Simulation summary

Formula, Case, Theory, Remark, "Initial-state part of the C 1s shift (relative to C bonded to 3 H and C in gaseous BuPO3H2, after adding the adsorbate-free surface's work function) [eV]"
"Mo(110), with half a layer of O in threefold hollows (2×1)", "C atom (in C4H10O3P; bonded to 3 H and C) of reacted BuPO3H2 (split into C4H10O3P (on Mo) and H (on O)), coverage 0.55 per nm²", r²SCAN ΔSCF on r²SCAN+rVV10 geometries, not checked against measurements; other products may be lower, 0.49